Simulation summary

HSE06 under pressure (with r2SCAN's cells and pressures) predicts that Cd4P2I3 (Pa-3) has a least direct HSE06 gap's slope with the logarithm of the volume of -3.06 eV.